According to HSE06 on r2SCAN geometries, an O atom (bonded to 1 In and 2 Ga; to 2 In and 2 Ga without the defect; 2.35 Å from the defect) at an O vacancy (charge +2; the missing O was bonded to 3 In and 1 Ga; nearest metals In at 2.2 Å, Ga at 2.3 Å, In at 2.5 Å, In at 2.6 Å and Ga at 3.8 Å) in amorphous indium gallium oxide with an atomic In:Ga ratio of 1:1 (remark: such values missed their lab check; a learned potential made the glass) has a ¹⁷O quadrupolar coupling constant C_Q of 4.35 MHz.
According to HSE06 on r2SCAN geometries, an O atom (neighbours Zn at 1.91 Å (which has 5 O), Zn at 2.03 Å (3 O), In at 2.09 Å (5 O), Zn at 2.36 Å (5 O); 2.6 Å from the defect) at interstitial H (charge -1; as H on metal; nearest metals Zn at 1.6 Å, In at 1.8 Å, Zn at 3.0 Å, Ga at 3.2 Å and In at 3.3 Å) in a-InGaZnO4 cooled at a rate of 270 × 10¹² K/s (remark: such values missed their lab check; a learned potential made the glass; usually not the lowest form at this charge; includes a lasting rearrangement of the glass) has a ¹⁷O quadrupolar coupling constant C_Q of 3.98 MHz and a η (EFG) of 0.53.
At the HSE06 on r2SCAN geometries level, an O atom (bonded to 3 In and 1 Ga; 2.98 Å from the defect) at an O vacancy (charge +2; the missing O was bonded to 1 In and 2 Ga; nearest metals Ga at 2.0 Å, Ga at 2.1 Å, In at 2.2 Å, Ga at 3.2 Å and In at 3.2 Å) in amorphous indium gallium oxide with an atomic In:Ga ratio of 3:1 (remark: such values missed their lab check; a learned potential made the glass) shows a ¹⁷O quadrupolar coupling constant C_Q of 2.69 MHz.
At the r2SCAN with semicore states level, an O atom (bonded to 1 In, 2 Ga and 1 Zn at 1.87 to 2.46 Å) in amorphous oxide with a metal composition of In:Ga:Zn = 1:3:2 (defect-free, quenched sample 7) (remark: such values missed their lab check; a learned potential made the glass) shows a ¹⁷O quadrupolar coupling constant C_Q of -2.25 MHz.
According to r²SCAN, an O atom (bonded to 1 In, 1 Ga and 2 Zn; 3.85 Å from the defect) at an O vacancy holding two H (charge +2; as one H on metal and a hydroxyl; the missing O was bonded to 1 In and 3 Zn; nearest metals Zn at 2.0 Å, Zn at 2.0 Å, In at 2.1 Å, Zn at 2.4 Å and Zn at 3.6 Å) in amorphous In-Ga-Zn oxide (In:Ga:Zn = 1:1:2) (remark: such values missed their lab check; a learned potential made the glass) has a ¹⁷O quadrupolar coupling constant C_Q of 2.22 MHz and a η (EFG) of 0.68.
According to r²SCAN, an O atom (neighbours Zn at 1.90 Å (which has 4 O), Zn at 1.96 Å (4 O), In at 2.18 Å (5 O), In at 2.44 Å (6 O); 1.56 Å from the defect) at an O vacancy (charge +2; the missing O was bonded to 3 In and 2 Zn; nearest metals In at 2.0 Å, In at 2.4 Å, Zn at 2.5 Å, Zn at 2.7 Å and In at 2.7 Å) in amorphous indium zinc oxide with an atomic In:Zn ratio of 1:1 (remark: such values missed their lab check; a learned potential made the glass) has a ¹⁷O quadrupolar coupling constant C_Q of 1.44 MHz and a η (EFG) of 0.49.
According to r²SCAN, an O atom (bonded to 2 In and 1 Zn; 3.22 Å from the defect) at an O vacancy (charge +2; the missing O was bonded to 3 In and 1 Zn; nearest metals Zn at 1.9 Å, In at 2.1 Å, In at 2.4 Å, In at 2.9 Å and In at 3.3 Å) in amorphous indium zinc oxide with an atomic In:Zn ratio of 2:1 (remark: such values missed their lab check; a learned potential made the glass; includes a lasting rearrangement of the glass) has a ¹⁷O quadrupolar coupling constant C_Q of 1.79 MHz and a η (EFG) of 0.75.
At the LAK on r2SCAN geometries level, an O atom (bonded to 3 In and 1 Zn; 3.51 Å from the defect) at interstitial H (charge -1; as H on metal; nearest metals In at 1.7 Å, In at 2.2 Å, Zn at 2.3 Å, Zn at 3.4 Å and In at 3.5 Å) in amorphous In-Ga-Zn oxide (In:Ga:Zn = 10:1:1) (remark: such values missed their lab check; a learned potential made the glass; usually not the lowest form at this charge; includes a lasting rearrangement of the glass) shows a ¹⁷O quadrupolar coupling constant C_Q of 2.68 MHz.